* chlorine substituting for oxygen in amorphous InGaZnO4 with a low density of 5.53 g/cm³, original local environment of the O site: 1 Ga at 1.86 Å, 1 Zn at 1.94 Å, 2 In at 2.32 and 2.40 Å: DFT-r2SCAN (remark: a learned potential made the glass; not checked against measurements; one site in one model; a lower form of another sort isn't counted) O-vacancy filling reaction energy vs. ½Cl2 (q_empty = 0, q_filled = +1, E_F at CBM, favorable below zero) -2.03 eV, O-vacancy filling reaction energy vs. ½Cl2 (q_empty = +2, q_filled = +1, E_F at CBM, favorable below zero) -1.71 eV
* α-cristobalite SiO2(101) with 4.9 single silanols per nm², C atom (bonded to 3 H and O; one of 3 alike) of intact adsorbed Al(OMe)3, coverage 0.61 per nm²: r²SCAN+rVV10 d_C-H 1.09 Å, d_C-O 1.42 Å, vertical position with respect to the top non-H surface atom prior to adsorption 2.4 Å